Formula & Space group & Case & Functional & Remark & Result \\
\hline
solid Mo(C5H5)(allyl)(CO)2 & - & hypothetical molecular solid isotypic with the chromium analogue, ordered approximant of a disordered crystal, P21/c, Z(primitive) = 8 & rev-vdW-DF2 & this method missed its lab check on differences between like compounds; melting and decomposition are ignored; this method overstates metal-organics' vapor pressures, on average over tenfold; this functional's sublimation energies depend on the pseudopotentials & log10 of the vapor pressure in Pa (25 °C) -0.3; log10 of the vapor pressure in Pa (75 °C) 1.9; log10 of the vapor pressure in Pa (125 °C) 3.6; sublimation temperature at a vapor pressure of 1 Torr 353 K \\
HfZrO$_4$ & No. 2 & point defect Ba$_{\mathrm{Hf}}$, atomically ordered alloy & r2SCAN & - & distance from the Ba atom to its nearest neighbour, O (charge 0) 2.37 Å; displacement of the Ba atom from the lattice site (charge 0) 0.65 Å; distance from the Ba atom to its nearest neighbour, O (charge -1) 2.37 Å; displacement of the Ba atom from the lattice site (charge -1) 0.39 Å; distance from the Ba atom to its nearest neighbour, O (charge -2) 2.33 Å; displacement of the Ba atom from the lattice site (charge -2) 0.24 Å \\
InAl7N8 & Cm & Ce on In's site, an ordered alloy & r2SCAN & - & distance from the Ce atom to its nearest neighbour, N (charge +1) 2.15 Å; displacement of the Ce atom from the lattice site (charge +1) 0.05 Å; distance from the Ce atom to its nearest neighbour, N (charge 0) 2.21 Å; displacement of the Ce atom from the lattice site (charge 0) 0.02 Å \\
alpha-quartz SiO$_2$ & - & (H$_{\mathrm{i}}$ + S$_{\mathrm{O}}$) complex, defect charge 0, electron spin 1/2, point symmetry ~C1 & HSE06 & this charge is never the stable one & net spin on all the H atoms 0.72 electrons; net spin on all the O atoms 0.11 electrons; net spin on all the S atoms 0.15 electrons; net spin on all the Si atoms 0.02 electrons \\